Computed values

According to HSE06, Ru$_{3}$PuBa$_{4}$O$_{12}$ (space group R$\bar{3}$m) has a calculated band gap of 0.92 eV.
At the HSE06 level, IrAgTeO$_{6}$ (space group P$\bar{3}$1c) shows a calculated band gap of 0.92 eV.
At the HSE06 level, OsAg$_{2}$Cl$_{6}$ (space group R$\bar{3}$) shows a calculated band gap of 1.29 eV.
At the r2SCAN+U level, manganic oxide (space group Pbca) shows a calculated band gap of 0.11 eV. Experiment gives Mn2O3 (ζ, perovskite, P-1) a band gap of 0.45 eV (direct).
At the HSE06 level, Tc$_{2}$LiBr$_{8}$ (space group P1) shows a calculated band gap of 1.22 eV.
At the HSE06 level, Ru$_{3}$W (space group P$\bar{6}$m2) shows a calculated band gap of 0.00 eV.
At the r²SCAN level, PuSrCs$_{2}$O$_{6}$ (space group Fm$\bar{3}$m) shows a calculated band gap of 0.68 eV.
According to r2SCAN+U, Li3CoMnO6 (space group C2) has a calculated band gap of 0.60 eV.